Computed values

- HfZrO4 (space group P-1), Co on Hf's site, an ordered alloy: DD-RSH-CAM (remark: this charge state isn't settled) d_min(Co–O), q = +3 1.77 angstrom, off-center distance of the Co dopant, charge state +3 0.63 angstrom
- reaction Ru(acac)2(CO)2* → Ru(CH3C(O)CHC(CH2)O)(acac)(CO)2* + H* on Ru(10-15) precovered with 8.9 H per nm², 1.69 nm² cell, acac: acetylacetonate: harmonic transition-state theory on optB88-vdW//rev-vdW-DF2 (remark: the same calculation in rev-vdW-DF2 missed its lab check on clean surfaces' barriers; any barrier to entering the layer is left out; may be too fast, as any rise to the separated fragments isn't counted) log10 γ (reaction probability per gas-phase collision with the surface, no blocking by the layer, 300 °C) 0.0
- amorphous HfO2 on amorphous InGaZnO4, O atom (bonded to 1 Ga at 1.84 Å and 2 In at 2.12 to 2.17 Å; 5.5 Å from the defect's centre; 3.4 Å into the amorphous InGaZnO4 from the other interface) at an O vacancy (charge 0; 6.5 Å into the amorphous InGaZnO4 from the interface) in a stack: PBEsol ΔSCF on HSE06 geometries (remark: atoms' shifts narrowly missed their lab check; one small model of the interface) core-level shift (CLS) of O 1s from its mean binding energy inside the pristine (defect-free) amorphous InGaZnO4 -0.06 eV, initial-state component of the O 1s binding-energy shift, referenced to the average peak position inside the pristine a-InGaZnO4 -0.02 eV, ΔBE(O 1s), final-state component, w.r.t. avg. BE inside defect-free a-InGaZnO4 -0.04 eV
- reaction Ir(MeCp)(chd)* → Ir(cyclo[CH2CHCHCHCHCH])(MeCp)* + H* on Ir(211) precovered with 1.6 (MeCp) per nm², 1.82 nm² cell, chd: 1,3-cyclohexadiene: r2SCAN+rVV10//rev-vdW-DF2 (remark: the same calculation in rev-vdW-DF2 missed its lab check on clean surfaces' barriers) apparent activation barrier, referenced to the gas-phase reactant -3.02 eV
- regular silicon–oxygen bond near the interface of amorphous HfO2 deposited on amorphous SiO2 (model 2), 0.7 Å into the amorphous SiO2 from interface 1, total charge 0, reaction: Si-O + H2 → Si-H + H-O: RPBE (remark: one path at one site in one model; an end point may not be fully relaxed; may include a change elsewhere in the stack; not checked against measurements) ΔE‡ (forward) 2.78 eV, reverse barrier 0.63 eV, reaction energy, ΔE 2.16 eV
- monoclinic ZrO2, nitrogen-tantalum pair (N_O–Ta_Zr), charge -1, spin 1/2, on the O site with 4 Zr at a mean 2.21 Å, about C1 symmetry, nucleus: Zr with 6 O at 2.08 to 2.29 Å and 1 N at 2.12 Å, 3.93 Å from the atom with the most spin: DD-PBE0 on HSE06 geometries (remark: not checked against measurements; the sign means little, as η is near 1) C_Q(⁹¹Zr) 30.3 MHz
- initially bare Ag(111), after adsorbing 20.8 O per nm², 0.86 nm² cell: r2SCAN+rVV10 (remark: a rebuilt layer, which a real surface needn't reach; from a provisional projection; the slab may be too thin) average ICOHP per intact Ag–Ag back bond before the surface is modified, for a lifted surface Ag that goes on to bind 2 added O -0.60 eV, bond-averaged ICOHP of the back bonds to Ag left intact by the modification (modified surface, outwardly displaced surface Ag bound to 2 added O) -0.30 eV
- initially bare rutile SnO2(110), after adsorbing 2.3 HF per nm², removal of one surface atom as H2O(g), 1.29 nm² cell: r2SCAN+rVV10 (remark: not checked against measurements; an upper bound; sensitive to the slab's thickness) removal energy at the easiest site found, with any ligands taken from the surface 3.89 eV